Simulation summary

r2SCAN gives PtBa3O4 in I4/mmm a min. optical phonon freq. at Γ (imag. as negative) of 22.54 cm-1.
GFN1-xTB (tight binding) gives Pd7Sn in Fm-3m a min. optical phonon freq. at Γ (imag. as negative) of 81.56 cm-1.